First-principles data

When BaNd2In2O7 (P42/mnm, tetragonal) is calculated with DFT-r2SCAN, the average phonon frequency of the Ba atoms is 93 1/cm, the average phonon frequency of the Nd atoms is 140 1/cm, the average phonon frequency of the In atoms is 187 1/cm and the average phonon frequency of the O atoms is 364 1/cm.